Task: estimate the r²SCAN result for CuNi4Y [P-6m2].
Answer: maximum on-site magnetic moment 0.38 Bohr magnetons, μ_0M_s 0.18 T, magnitude of the spin polarisation P at the Fermi energy 53 % and min(E_non-FM) − E_FM 12 meV per magnetic atom